First-principles data

With HSE06 hybrid DFT, we obtain for a Ta interstitial (Taᵢ) in rutile titanium dioxide (remark: a lower state may be missing; a less sure level; an unsure finite-size correction; the guest may have taken a host atom's site; this method missed its lab check on levels) a ZPL position for hole capture by a center of charge +4 of 3.12 eV, a Franck-Condon shift d_FC for capture of a hole by a center of charge +4 of 0.86 eV, a mean phonon energy of the q → q + 1 hole-capture transition with q = +4 of 80 meV, a lower limit of the Huang-Rhys parameter for hole capture at q = +4 of 10.8, a crossing-point barrier for nonradiative multiphonon hole capture by the center in charge state +4 of 1.48 eV and an E_em (radiative h⁺ capture, initial charge +4) of 2.26 eV. Calculations on Hf replacing Al (HfAl) in zincblende aluminum antimonide with r²SCAN+rVV10 with HSE06 band edges + a polaron self-interaction correction (remark: a charge may not be stable; this method missed its lab check on levels) yield a ZPL position for hole capture by a center of charge 0 of 1.11 eV, a Franck-Condon shift d_FC for capture of a hole by a center of charge 0 of 0.07 eV and an emission FWHM at room temperature for hole capture in charge state 0 of 0.14 eV. Calculations on Na on Al's site in zinc-blende AlP (F-43m) with DD-RSH-CAM yield a zero-phonon energy for electron capture at a centre of charge -1 of 1.18 eV, a lattice reorganization energy λ (e⁻ capture, initial q = -1) of 0.30 eV, a mean energy of the phonons coupled to electron capture by a center of charge -1 of 40 meV, a lower bound on the HR factor for electron capture at charge -1 of 7.5, a classical electron capture barrier ΔE_b (initial charge -1) of 0.66 eV and an emission maximum assuming radiative electron capture by a center of charge -1 of 0.88 eV. With HSE06 hybrid DFT, we obtain for a Cu interstitial (Cuᵢ) in tetragonal magnesium fluoride (remark: a lower state may be missing; this method missed its lab check on levels) a zero-phonon energy for electron capture at a centre of charge +2 of 5.86 eV, a lattice reorganization energy λ (e⁻ capture, initial q = +2) of 2.27 eV, a mean energy of the phonons coupled to electron capture by a center of charge +2 of 62 meV, a lower bound on the HR factor for electron capture at charge +2 of 36.6, a classical electron capture barrier ΔE_b (initial charge +2) of 1.42 eV and an emission maximum assuming radiative electron capture by a center of charge +2 of 3.59 eV. Calculations on C replacing Se (CSe) in monoclinic arsenic selenide (#12) (Wyckoff position 4i, 3-fold coordinated by As, average bond length 2.64 Å) with r²SCAN+rVV10 with HSE06 band edges (remark: this method missed its lab check on levels) yield a ZPL position for hole capture by a center of charge -4 of 0.55 eV, a Franck-Condon shift d_FC for capture of a hole by a center of charge -4 of 0.12 eV, a mean phonon energy of the q → q + 1 hole-capture transition with q = -4 of 24 meV, a lower limit of the Huang-Rhys parameter for hole capture at q = -4 of 5.0, a crossing-point barrier for nonradiative multiphonon hole capture by the center in charge state -4 of 0.39 eV and an emission FWHM at room temperature for hole capture in charge state -4 of 0.19 eV. With r²SCAN with HSE06 band edges, we obtain for Te replacing C (TeC) in zincblende silicon carbide (remark: an unsure finite-size correction) a ZPL position for hole capture by a center of charge +1 of 1.94 eV, a Franck-Condon shift d_FC for capture of a hole by a center of charge +1 of 0.15 eV, a mean phonon energy of the q → q + 1 hole-capture transition with q = +1 of 79 meV, a lower limit of the Huang-Rhys parameter for hole capture at q = +1 of 1.8, a crossing-point barrier for nonradiative multiphonon hole capture by the center in charge state +1 of 5.48 eV and an emission FWHM at room temperature for hole capture in charge state +1 of 0.27 eV. With HSE06 hybrid DFT, we obtain for As replacing Cd (AsCd) in greenockite (cadmium sulphide) (remark: a charge may not be stable) a zero-phonon energy for electron capture at a centre of charge +2 of 1.89 eV, a lattice reorganization energy λ (e⁻ capture, initial q = +2) of 0.56 eV, a mean energy of the phonons coupled to electron capture by a center of charge +2 of 37 meV, a lower bound on the HR factor for electron capture at charge +2 of 15.0, a classical electron capture barrier ΔE_b (initial charge +2) of 0.79 eV and an emission maximum assuming radiative electron capture by a center of charge +2 of 1.33 eV. Calculations on Sb replacing Zr (SbZr) in triclinic ordered Hf₀.₅Zr₀.₅O₂ (#2) (chemically ordered alloy) with r²SCAN with HSE06 band edges (remark: this method missed its lab check on levels) yield a ZPL position for hole capture by a center of charge -1 of 2.89 eV, a Franck-Condon shift d_FC for capture of a hole by a center of charge -1 of 0.95 eV, a mean phonon energy of the q → q + 1 hole-capture transition with q = -1 of 64 meV, a lower limit of the Huang-Rhys parameter for hole capture at q = -1 of 14.9, a crossing-point barrier for nonradiative multiphonon hole capture by the center in charge state -1 of 1.00 eV and an emission FWHM at room temperature for hole capture in charge state -1 of 0.63 eV. With DD-RSH-CAM, we obtain for interstitial Cl in Si2ON2 (Cmc21) (remark: a lower state may be missing; a charge may not be stable; this method missed its lab check on levels) a zero-phonon energy for electron capture at a centre of charge 0 of 5.40 eV, a lattice reorganization energy λ (e⁻ capture, initial q = 0) of 1.60 eV, a mean energy of the phonons coupled to electron capture by a center of charge 0 of 75 meV, a lower bound on the HR factor for electron capture at charge 0 of 21.4, a classical electron capture barrier ΔE_b (initial charge 0) of 2.27 eV and an emission maximum assuming radiative electron capture by a center of charge 0 of 3.80 eV. With r²SCAN with HSE06 band edges + a polaron self-interaction correction, we obtain for Sr replacing Zr (SrZr) in orthorhombic zirconium dioxide (#29) (remark: a charge may not be stable) a zero-phonon energy for electron capture at a centre of charge -1 of 4.31 eV, a lattice reorganization energy λ (e⁻ capture, initial q = -1) of 1.32 eV, a mean energy of the phonons coupled to electron capture by a center of charge -1 of 66 meV, a lower bound on the HR factor for electron capture at charge -1 of 20.1, a classical electron capture barrier ΔE_b (initial charge -1) of 1.69 eV and an emission linewidth at room temperature for electron capture by the -1 charge state of 0.75 eV. Calculations on Cl replacing N (ClN) in monoclinic ordered Ga₀.₁₂₅Al₀.₈₇₅N (#8) (ordered alloy, 4b site with 3 Al and 1 Ga nearest neighbors at an average distance of 1.90 Å) with HSE06 hybrid DFT yield a ZPL position for hole capture by a center of charge +1 of 4.31 eV, a Franck-Condon shift d_FC for capture of a hole by a center of charge +1 of 1.20 eV, a mean phonon energy of the q → q + 1 hole-capture transition with q = +1 of 73 meV, a lower limit of the Huang-Rhys parameter for hole capture at q = +1 of 16.5, a crossing-point barrier for nonradiative multiphonon hole capture by the center in charge state +1 of 2.02 eV and an E_em (radiative h⁺ capture, initial charge +1) of 3.11 eV. With r²SCAN with HSE06 band edges, we obtain for Ba replacing Sn (BaSn) in rutile tin dioxide (#136) a zero-phonon energy for electron capture at a centre of charge 0 of 1.81 eV, a lattice reorganization energy λ (e⁻ capture, initial q = 0) of 0.51 eV, a mean energy of the phonons coupled to electron capture by a center of charge 0 of 54 meV, a lower bound on the HR factor for electron capture at charge 0 of 9.4, a classical electron capture barrier ΔE_b (initial charge 0) of 0.83 eV and an emission linewidth at room temperature for electron capture by the 0 charge state of 0.44 eV.